Simulation summary

Q: What does DFT-PBEsol give for Co2Ge4NiZr (space group No. 6)?
A: The DOS within ~0.2 eV of E_F is 0.539 states/eV per atom.

Q: What does DFT-PBEsol give for Co2NiPt3 (space group No. 65)?
A: The DOS within ~0.2 eV of E_F is 1.088 states/eV per atom, the spin polarization ratio near the Fermi energy is -54.42 % and the maximum spin magnetic moment on a single atom is 1.851 μB.

Task: estimate the rev-vdW-DF2 result for BeCSnTe (space group No. 160).
Answer: DOS within ~0.2 eV of E_F 0.565 states/eV per atom and mean Fermi speed 7.066 10⁵ m/s

Task: estimate the DFT-PBEsol result for Al3GePd3Pt (space group No. 146) (ε_biax = +0.8% in the (0001) plane).
Answer: DOS within ~0.2 eV of E_F 0.233 states/eV per atom, strain energy per atom 1.499 meV atom⁻¹ and mean biaxial stress (tension positive) 2.078 GPa

Task: estimate the DFT (LDA) result for Se (space group Pmma) (+3% biaxial strain in the (001) plane).
Answer: DOS within ~0.2 eV of E_F 0.514 states/eV per atom and mean Fermi speed 9.395 10⁵ m/s

Q: What does PBEsol+U give for LuO3V (space group No. 221)?
A: The DOS within ~0.2 eV of E_F is 0.508 states/eV per atom.

Q: What does DFT-PBE give for Cr3Fe3Sn2 (space group No. 187) (under uniaxial strain of -1% in the [0001] direction)?
A: The DOS within ~0.2 eV of E_F is 0.706 states/eV per atom, the spin polarization ratio near the Fermi energy is 22.31 %, the maximum spin magnetic moment on a single atom is 2.200 μB, the strain energy per atom is 1.176 meV atom⁻¹ and the σ (uniaxial, tension positive) is -2.457 GPa.

Q: What does rVV10 give for C2GeSn2 (space group No. 160)?
A: The DOS within ~0.2 eV of E_F is 0.128 states/eV per atom.

Experimentally, unstrained Cu2MnSn (Heusler, Fm-3m) has an ordered moment of 4.1 μB (for Mn).
Q: What does SCAN give for Cu2MnSn (space group No. 63) (-2.25% (100) biaxial strain, out-of-plane dimension fixed)?
A: The DOS within ~0.2 eV of E_F is 0.400 states/eV per atom, the spin polarization ratio near the Fermi energy is -32.53 % and the maximum spin magnetic moment on a single atom is 3.835 μB.

Q: What does DFT (LDA) give for AgLi (space group No. 156)?
A: The DOS within ~0.2 eV of E_F is 0.344 states/eV per atom and the mean Fermi speed is 9.472 10⁵ m/s.

Q: What does DFT-r2SCAN give for AlMo2W (space group No. 10) (ε_biax = -0.8% in the (100) plane)?
A: The DOS within ~0.2 eV of E_F is 0.640 states/eV per atom, the mean Fermi speed is 4.350 10⁵ m/s, the strain energy per atom is 3.008 meV atom⁻¹ and the mean biaxial stress (tension positive) is -3.623 GPa.

In the lab, W (Im-3m) shows a shear modulus of 153 GPa (bcc), a Young's modulus of 400 GPa (wire), a C11 of 501 GPa (bcc) and a C12 of 204 GPa (bcc, 298 K).
Q: What does DFT-PBEsol give for W (space group Im-3m)?
A: The DOS within ~0.2 eV of E_F is 0.452 states/eV per atom, the mean Fermi speed is 8.082 10⁵ m/s, the Hill shear modulus is 158.5 GPa, the polycrystalline Young's modulus (Hill) is 408.7 GPa, the stiffness matrix element C11 is 548.0 GPa and the stiffness matrix element C12 is 211.5 GPa.

Task: estimate the DFT-PBE result for B1 LaS.
Answer: DOS within ~0.2 eV of E_F 0.488 states/eV per atom, mean Fermi speed 8.362 10⁵ m/s, Hill shear modulus 37.02 GPa, polycrystalline Young's modulus (Hill) 96.64 GPa, stiffness matrix element C11 196.2 GPa and stiffness matrix element C12 25.97 GPa

Task: estimate the DFT-PBEsol result for Al2GaInNi4 (space group No. 47).
Answer: DOS within ~0.2 eV of E_F 0.431 states/eV per atom

Task: estimate the WC result for Ti (space group P6/mmm).
Answer: DOS within ~0.2 eV of E_F 0.957 states/eV per atom, mean Fermi speed 2.308 10⁵ m/s and total energy relative to the hexagonal close-packed (A3) phase -13.27 meV atom⁻¹

Task: estimate the rev-vdW-DF2 result for 1T-Te2Ti.
Answer: DOS within ~0.2 eV of E_F 0.486 states/eV per atom and mean Fermi speed 4.204 10⁵ m/s

Task: estimate the WC result for Ag2Nb (space group No. 139) (9 GPa).
Answer: DOS within ~0.2 eV of E_F 0.647 states/eV per atom and mean Fermi speed 5.779 10⁵ m/s

Q: What does DFT-PBEsol give for IrO6Pb2Sr (space group No. 225) (12 GPa)?
A: The DOS within ~0.2 eV of E_F is 0.513 states/eV per atom.

Q: What does DFT-PBE give for AlC2InTi4 (space group No. 187) (ε_biax = +3% in the (0001) plane)?
A: The DOS within ~0.2 eV of E_F is 0.335 states/eV per atom, the strain energy per atom is 25.43 meV atom⁻¹ and the mean biaxial stress (tension positive) is 8.883 GPa.

Q: What does RPBE give for CaO2OsS (space group No. 123) (remark: doubtful)?
A: The DOS within ~0.2 eV of E_F is 0.421 states/eV per atom.

Q: What does DFT-PBE give for Al4CuRh (space group No. 97)?
A: The DOS within ~0.2 eV of E_F is 0.385 states/eV per atom.

Task: estimate the PW91 result for MoTe4Ti (space group No. 187).
Answer: DOS within ~0.2 eV of E_F 0.332 states/eV per atom

Q: What does PBE+D3(BJ) give for ZrTe2 (space group P-3m1)?
A: The DOS within ~0.2 eV of E_F is 0.337 states/eV per atom and the mean Fermi speed is 5.331 10⁵ m/s.

Q: What does DFT-r2SCAN give for MnRh3B2C2 (space group P-6m2) (-2.4% uniaxial strain along [0001])?
A: The DOS within ~0.2 eV of E_F is 0.256 states/eV per atom.

Q: What does DFT-PBE give for C2SiW (space group No. 186)?
A: The DOS within ~0.2 eV of E_F is 0.362 states/eV per atom, the Hill shear modulus is 115.0 GPa, the polycrystalline Young's modulus (Hill) is 294.4 GPa, the stiffness matrix element C11 is 400.0 GPa, the stiffness matrix element C12 is 141.9 GPa and the stiffness matrix element C13 is 114.9 GPa.

Task: estimate the DFT-r2SCAN result for AgSn3 (space group No. 65) (constrained to the AgIn3 lattice).
Answer: DOS within ~0.2 eV of E_F 0.389 states/eV per atom and mean Fermi speed 9.892 10⁵ m/s

Q: What does rSCAN give for NbAg (space group P4/mmm)?
A: The DOS within ~0.2 eV of E_F is 0.964 states/eV per atom and the mean Fermi speed is 5.148 10⁵ m/s.

Q: What does DFT-r2SCAN give for Al2NP (space group No. 115) (constrained to the Ga2NP lattice) (remark: doubtful)?
A: The DOS within ~0.2 eV of E_F is 0.035 states/eV per atom.

Q: What does AM05 give for CoNi3O4 (space group No. 65) (under uniaxial strain of +1% in the [001] direction)?
A: The DOS within ~0.2 eV of E_F is 1.436 states/eV per atom, the spin polarization ratio near the Fermi energy is -51.35 % and the maximum spin magnetic moment on a single atom is 2.467 μB.

Task: estimate the DFT-PBE result for NbTa3 (space group No. 123).
Answer: DOS within ~0.2 eV of E_F 1.355 states/eV per atom and mean Fermi speed 5.238 10⁵ m/s

Task: estimate the DFT-PBEsol result for SeTe (space group No. 123).
Answer: DOS within ~0.2 eV of E_F 0.524 states/eV per atom and mean Fermi speed 14.76 10⁵ m/s

Q: What does PW91 give for YNi2Si2 (space group I4/mmm) (at 8 GPa)?
A: The DOS within ~0.2 eV of E_F is 0.609 states/eV per atom.